DFT results

Compound; Symmetry; System; Method; Remark; Computed band gap [eV]
Pd₄Sc₃Mg₂; -; (0001) thin film, about 9 Å thick, orientation given in the ordered crystal's axes, with hafnium in place of the outermost scandium; SOGGA; -; 0.00
Au₄Fe; -; (101) thin film, parent-cubic {551} orientation, thickness of about 8 Å, with replacement of the outermost gold by mercury; rMS-RPBEl; -; 0.00
TiIn₂O₃(100) surface; Pnma; film thickness 12.0 Å; HSE06; -; 1.71
GaIrGe₂; Cmcm; -; HSE06; -; 0.00
HfNiAs₂; Pnma; -; optB88-vdW; -; 0.00
Al₃B₂As₅(100) surface; I4̄m2; film thickness 7.4 Å; PBEsol; doubtful: the gap is so narrow that the bands may be crossed or inverted; 0.10
Ni₂TaTe₃; P2₁/m; -; HISS; -; 0.00
RuCo2Al; Fm-3m; (110) surface, 6.1 Å film; PBEsol+DMFT; -; 0.00